DFT results

LDA run on orthorhombic tin(II) selenide in Pnma finished: calculated direct band gap = 0.500 eV [expt.: smallest direct gap = 1.2 eV (orthorhombic, 300 K)]
PW91 run on rhombohedral ordered In0.5Al0.5Sb in R3m finished: calculated direct band gap = 0.150 eV